Formula & Space group & Case & Functional & Remark & Result \\
\hline
V2N & P-31m & Os on N's site, the lowest of the inequivalent sites & r2SCAN & not checked against measurements & E$_{sol}$(Os) vs. bulk Os and N$_{2}$ 7.15 eV \\
orthorhombic TiSi & No. 62 & Ni$_{\mathrm{Ti}}$ & r2SCAN & not checked against measurements & solution energy of Ni relative to bulk Ni and bulk Ti 2.49 eV \\
trigonal Ta$_{2}$N & No. 162 & Ge$_{\mathrm{i}}$ & RPBE on r²SCAN geometries & not checked against measurements; a lower, disordered structure isn't counted; it pushes an atom of N off its site & heat of solution of Ge from bulk germanium 5.27 eV \\
NbB2 & P6/mmm & interstitial Ta & RPBE on r²SCAN geometries & not checked against measurements & heat of solution of Ta from bulk tantalum 10.89 eV \\
a-GeSe & - & one N2 molecule, min.-energy site, 1 cell, d(center–nearest atom) = 2.87 Å in pristine glass, min. contact d(N···Ge) = 3.07 Å & rev-vdW-DF2 on r²SCAN+rVV10 geometries & not checked against measurements; a learned potential made the glass & solution energy (relative to the free gas, negative if bound) 0.24 eV \\
hexagonal TaSi$_{2}$ & No. 180 & Sb$_{\mathrm{Si}}$, chemical potentials bounded by the elemental phases or spontaneous vacancy formation, competing compounds not considered & r2SCAN & not checked against measurements & solution energy of Sb under Ta-rich conditions, relative to bulk Sb 1.26 eV; solution energy of Sb under Si-rich conditions, relative to bulk Sb 1.95 eV \\
an extra Ru atom in amorphous WO3 & - & charge +3, Fermi level at mid-gap, mean over cells' lowest sites & r2SCAN & not checked against measurements; a learned potential made the glass; the glass settled further in some cells & incorporation energy with respect to bulk Ru -1.59 eV; solution energy referenced to the isolated Ru atom -7.86 eV \\
RuTi & Pm-3m & Pd on Ru's site, rich limits set by the pure elements or spontaneous vacancies, ignoring other compounds & PBEsol on r²SCAN geometries & not checked against measurements & solution energy of Pd under Ru-rich conditions, relative to bulk Pd 0.71 eV; solution energy of Pd under Ti-rich conditions, relative to bulk Pd -0.80 eV \\
hexagonal Ta$_{2}$AlC & No. 194 & Mo$_{\mathrm{Ta}}$ & r2SCAN & not checked against measurements & solution energy of Mo relative to bulk Mo and bulk Ta 0.89 eV \\
tetragonal Ta$_{4}$N$_{3}$ & No. 139 & Cd$_{\mathrm{Ta}}$, defect rock-salt structure with ordered vacancies, lowest of the crystallographically distinct sites & PBEsol on r²SCAN geometries & not checked against measurements & solution energy of Cd relative to bulk Cd and bulk Ta 3.29 eV \\
cubic NbC & No. 225 & K$_{\mathrm{Nb}}$, chemical potentials bounded by the elemental phases or spontaneous vacancy formation, competing compounds not considered & optB86b-vdW on r²SCAN geometries & not checked against measurements; may not be converged with the cell's size & solution energy of K under Nb-rich conditions, relative to bulk K 5.72 eV; solution energy of K under C-rich conditions, relative to bulk K 5.60 eV \\
cubic HfC & No. 225 & Zr$_{\mathrm{Hf}}$ & PBEsol on r²SCAN geometries & not checked against measurements & solution energy of Zr relative to bulk Zr and bulk Hf 0.16 eV \\
interstitially incorporated W in amorphous Ga$_{2}$O$_{3}$ & - & charge state q = +5, electron chemical potential at midgap, average over the cells' most stable sites & PBEsol on r²SCAN geometries & not checked against measurements; a learned potential made the glass; charge or spin leaves the guest in some cells; an electronic state is unsure & incorporation energy with respect to bulk W -2.57 eV; solution energy referenced to the isolated W atom -11.71 eV \\
a-Sc$_{2}$O$_{3}$ & - & one triplet O2 molecule, min.-energy site, 1 cell, d(center–nearest atom) = 1.09 Å in pristine glass, min. contact d(O···Sc) = 2.15 Å & r²SCAN+rVV10 & not checked against measurements; a learned potential made the glass; bonds of the glass change; the search can miss sites where the gas takes an electron or reacts; the gas is partly an ion, which semilocal DFT favours; some of the gas's spin passes to the glass & solution energy (relative to the free gas, negative if bound) 1.73 eV; zero-point energy (ZPE) contribution to the energy of solution 0.05 eV \\
tetragonal TiAlN$_{2}$ & No. 141 & C$_{\mathrm{i}}$, minimum-energy position, for CH$_{4}$ decomposing to dissolved C and free H$_{2}$ & r²SCAN+rVV10 on rescaled r²SCAN geometries & not checked against measurements & solution energy without ZPE correction 5.99 eV; E$_{sol}$ incl. r2SCAN ZPE 5.48 eV \\
hexagonal WC & No. 187 & Os$_{\mathrm{C}}$, chemical potentials bounded by the elemental phases or spontaneous vacancy formation, competing compounds not considered & optB86b-vdW on r²SCAN geometries & not checked against measurements & solution energy of Os under W-rich conditions, relative to bulk Os 8.08 eV; solution energy of Os under C-rich conditions, relative to bulk Os 8.57 eV \\
cubic AuAl$_{2}$ & No. 225 & Cu$_{\mathrm{Au}}$ & RPBE on r²SCAN geometries & not checked against measurements & solution energy of Cu relative to bulk Cu and bulk Au 0.80 eV \\
hexagonal NbN & No. 187 & K$_{\mathrm{Nb}}$, chemical potentials bounded by the elemental phases or spontaneous vacancy formation, competing compounds not considered & optB86b-vdW on r²SCAN geometries & not checked against measurements; a structure wasn't relaxed in its final electronic state & solution energy of K under Nb-rich conditions, relative to bulk K 6.42 eV; solution energy of K under N-rich conditions, relative to bulk K 3.75 eV \\
interstitially incorporated Nb in amorphous Si$_{3}$N$_{4}$ & - & charge state q = +1, electron chemical potential at midgap, average over the cells' most stable sites & r²SCAN+rVV10 on r²SCAN geometries & not checked against measurements; a learned potential made the glass; the guest binds to a flaw of the glass in some cells & incorporation energy with respect to bulk Nb 1.06 eV; solution energy referenced to the isolated Nb atom -5.70 eV \\
additional La atom in porous low-k organosilicate (SiCOH) containing two CH3 groups for every three Si & - & charge state q = +1, electron chemical potential at midgap, average over the cells' most stable sites & r²SCAN+rVV10 on r²SCAN geometries & not checked against measurements; the glass is a bond-switching model & incorporation energy with respect to bulk La -0.87 eV; solution energy referenced to the isolated La atom -5.08 eV \\
an extra Mo atom in densified amorphous SiO2 & - & charge 0, mean over cells' lowest sites & DD-PBE0 on r²SCAN geometries & not checked against measurements; the glass is a bond-switching model & solution energy referenced to the isolated Mo atom -0.58 eV \\
hexagonal NbSi$_{2}$ & No. 180 & Sc$_{\mathrm{Nb}}$ & RPBE on r²SCAN geometries & not checked against measurements & solution energy of Sc relative to bulk Sc and bulk Nb 0.53 eV \\
hexagonal Pd$_{2}$Si & No. 189 & Sn$_{\mathrm{i}}$ & RPBE on r²SCAN geometries & not checked against measurements; a lower, disordered structure isn't counted & heat of solution of Sn from bulk tin 0.51 eV \\
cubic TiN & No. 225 & substitutional vanadium on the Ti site, chemical potentials bounded by the elemental phases or spontaneous vacancy formation, competing compounds not considered & optB86b-vdW on r²SCAN geometries & not checked against measurements & solution energy of V under Ti-rich conditions, relative to bulk V 0.55 eV; solution energy of V under N-rich conditions, relative to bulk V -1.97 eV \\